{"formula": "calcium magnesium nickel antimonide Ca2MgNi4Sb3", "sg": "P-4m2", "xc": "DFT (r2SCAN)", "real part of the dielectric function at 633 nm": -3.6, "ε″(633 nm)": 10}
{"formula": "zirconium beryllium boride Zr3Be2B4", "sg": "C2/m", "xc": "DFT (r2SCAN)", "real part of the dielectric function at 633 nm": 2.6, "ε″(633 nm)": 9.6}
{"formula": "Ca2PdZn5", "sg": "Cmcm", "xc": "DFT (r2SCAN)", "real part of the dielectric function at 633 nm": -15, "ε″(633 nm)": 15}
{"formula": "Ca8MgRh2", "sg": "C2/m", "xc": "DFT (r2SCAN)", "real part of the dielectric function at 633 nm": -6.4, "ε″(633 nm)": 9.8}
{"formula": "intermetallic V3W2Mo", "sg": "Cmmm", "xc": "DFT (r2SCAN)", "real part of the dielectric function at 633 nm": -2.1, "ε″(633 nm)": 26}
{"formula": "ordered Au2In0.5Al0.5", "sg": "C2/m", "xc": "DFT (r2SCAN)", "real part of the dielectric function at 633 nm": -15, "ε″(633 nm)": 13}
{"formula": "Sc6SnSe3S2", "sg": "C2/m", "xc": "DFT (r2SCAN)", "real part of the dielectric function at 633 nm": -0.28, "ε″(633 nm)": 9.4}
{"formula": "Sc4SeS3", "sg": "Pm-3m", "xc": "DFT (r2SCAN)", "real part of the dielectric function at 633 nm": -5.4, "ε″(633 nm)": 2.4}